DFT results

When Ni$_{2}$Pt (Cmcm) is calculated with DFT (r2SCAN), the interband ε2 (3 eV) is 11 and the interband ε2 (5 eV) is 5.7.
When In$_{2}$Ni$_{9}$V (P4/mmm) is calculated with DFT (r2SCAN), the resistivity times mean free path along worst axis is 27.3 ×10⁻¹⁶ Ω m² and the spin polarisation of current is 6 %.
We ran r2SCAN+rVV10 on Sn-119 Mossbauer data on Br$_{6}$CrNa$_{2}$Sn (P1) and found that its isomer shift against CaSnO3 or SnO2 (Sn) is 4.18 mm/s, its quadrupole splitting (Sn) is 0.59 mm/s, its field gradient Vzz (Sn) is -7.15 ×10²¹ V/m² and its field gradient's asymmetry (Sn) is 0.04.
When C$_{13}$H$_{12}$O$_{2}$S$_{2}$ (P$\bar{1}$) is calculated with r2SCAN+rVV10 shifted to the HSE06 gap, the refractive index at long wavelengths is 1.81, the electronic permittivity is 3.29, the refractive index at 589 nm is 1.86, the birefringence at long wavelengths is 0.258, the birefringence at 589 nm is 0.288 and the Abbe number is 24.
When ordered Ba$_{1.5}$Ca$_{0.5}$SiO$_{4}$ (P$\bar{3}$m1) is calculated with DFT (r2SCAN), the bulk over shear modulus is 1.74, the longitudinal sound speed is 5.70 km/s, the transverse sound speed is 3.25 km/s, the mean sound speed is 3.62 km/s, the Debye temperature is 434 K and the minimum lattice thermal conductivity is 1.1 W/(m K).
We ran DFT (r2SCAN) on Sc6Ru5As (Immm) (remark: metallic, and in good metals electrons carry most of the heat) and found that its bulk over shear modulus is 2.27, its longitudinal sound speed is 5.62 km/s, its transverse sound speed is 2.96 km/s, its mean sound speed is 3.31 km/s, its Debye temperature is 386 K and its minimum lattice thermal conductivity is 0.99 W/(m K).
When In$_{2}$La$_{2}$Zn (C2/m) is calculated with DFT (r2SCAN), the energy of formation is -0.60 eV per atom.
We ran DFT (r2SCAN) on AsCuSe (Pnma) and found that its plasma frequency is 1.01 eV, its rms Fermi velocity is 3.09 ×10⁵ m/s, its resistivity times mean free path is 161 ×10⁻¹⁶ Ω m², its lowest plasma frequency is 0.63 eV, its highest plasma frequency is 1.39 eV and its resistivity times mean free path along best axis is 93.3 ×10⁻¹⁶ Ω m².
We ran r2SCAN+rVV10 on AuBr$_{5}$Ga (C2/c) and found that its volume is 31.1 Å³ per atom.
We ran DFT (r2SCAN) on CeK$_{2}$O$_{3}$ (C2/m) and found that its electrons per atom (filled shells, K 3p) is 6.0, its band centre from the valence band top (filled shells, K 3p) is -12.04 eV, its electrons per atom (filled shells, Ce 5d) is 1.5, its band centre from the valence band top (filled shells, Ce 5d) is -1.66 eV, its electrons per atom (filled shells, Ce 4f) is 0.9 and its band centre from the valence band top (filled shells, Ce 4f) is -0.53 eV.
When NbNiTe$_{2}$ (P2$_{1}$/c) is calculated with hybrid DFT (HSE06), the theoretical band gap is 0.00 eV.
When O$_{13}$Pb$_{4}$Sb$_{3}$Sc (R3m) is calculated with DFT (r2SCAN), the electrons per atom (filled shells, Sb 5s) is 0.7, the band centre from the valence band top (filled shells, Sb 5s) is -8.23 eV, the electrons per atom (filled shells, Sb 5p) is 1.1, the band centre from the valence band top (filled shells, Sb 5p) is -4.83 eV, the electrons per atom (filled shells, O 2p) is 5.0 and the band centre from the valence band top (filled shells, O 2p) is -2.47 eV.
We ran DFT (r2SCAN) on SrIr2Zn3 (Cmcm) and found that its field gradient Vzz (Sr) is -8.40 ×10²¹ V/m², its field gradient's asymmetry (Sr) is 0.53, its quadrupole coupling size (Sr) is 62.0 MHz and its highest NQR line (Sr) is 10.1 MHz.
When ScMgAl2 (Cmcm) is calculated with DFT (r2SCAN), the quadrupole coupling size (Mg) is 1.98 MHz, the highest NQR line (Mg) is 0.538 MHz, the field gradient Vzz (Al) is -1.14 ×10²¹ V/m², the field gradient's asymmetry (Al) is 0.54, the quadrupole coupling size (Al) is 4.03 MHz and the highest NQR line (Al) is 1.15 MHz.
When Ru$_{2}$SiZn (Cmcm) is calculated with DFT (r2SCAN), the resistivity times mean free path along worst axis is 28.8 ×10⁻¹⁶ Ω m².
When Ba$_{2}$CeO$_{6}$Re (C2/m) is calculated with r2SCAN+U, the nearest neighbours (Re–O) is 2.01 Å, the nearest neighbours (Ce–O) is 2.25 Å and the nearest neighbours (Ba–O) is 2.83 Å.
We ran DFT (r2SCAN) on Co7NiP4 (Pm) and found that its elastic constant (C44) is 106 GPa, its elastic constant (C55) is 90.7 GPa, its elastic constant (C66) is 105 GPa, its elastic constant (C15) is 6.5 GPa, its elastic constant (C25) is -2.6 GPa and its elastic constant (C35) is -2.2 GPa.
When Ca$_{6}$Mg$_{5}$Sr (Cmmm) is calculated with DFT (r2SCAN), the plasma frequency is 3.18 eV, the rms Fermi velocity is 4.07 ×10⁵ m/s, the resistivity times mean free path is 21.7 ×10⁻¹⁶ Ω m², the lowest plasma frequency is 2.84 eV, the highest plasma frequency is 3.74 eV and the resistivity times mean free path along best axis is 17.3 ×10⁻¹⁶ Ω m².
When F$_{2}$O$_{4}$SeSr$_{2}$ (C2/c) is calculated with DFT (r2SCAN), the energy above hull is 2 meV/atom, the cohesive energy is 4.79 eV/atom and the density is 4.53 g/cm³.
When Al$_{2}$NiRh (P4/mmm) is calculated with DFT (r2SCAN), the width of hyperbolic range is 0.00 eV and the mean interband ε2 from 800 to 2500 nm is 19.
When RhPt2Ge4 (C2/m) is calculated with DFT (r2SCAN), the states at the Fermi level per eV per atom of its element (Rh 4d) is 0.32, the states at the Fermi level per eV per atom of its element (Pt 5d) is 0.13, the states at the Fermi level per eV per atom of its element (Ge 4s) is 0.032 and the states at the Fermi level per eV per atom of its element (Ge 4p) is 0.18.
We ran DFT (r2SCAN) on VFe4Pd5 (P4/mmm) and found that its states at the Fermi level is 0.70 per eV per atom.
When HgK$_{2}$Se$_{2}$ (C2/m) is calculated with r2SCAN+rVV10, the electron mass (at 8° from [101]) is 0.20 m_e, the electron mass (at 20° from a) is 0.70 m_e and the electron mass (along b) is 0.77 m_e.
When Mn$_{3}$Ru (Cmcm) is calculated with DFT (r2SCAN), the bulk modulus is 126 GPa.